First-principles data

## (101) surface of α-cristobalite SiO2 with Si-CH3 groups at a coverage of 4.9 nm⁻², O atom (in O2; bonded to O, and to C of the surface) of reacted O2 (turned into CH3O2 (with CH3 from the slab, on Si)), surface coverage 0.61 nm⁻²
HSE06 ΔSCF on r2SCAN+rVV10 geometries results
remark: its lab check passed, but had no case like this; other products may be lower; less sure, as electrons probably drifted into a level that the hole pulls down
core-level O 1s binding energy (from the vacuum level of the adsorbate-free surface, calibrated to one measured line): 538.93 eV
core-level O 1s binding-energy shift (relative to the substrate's own line): 2.19 eV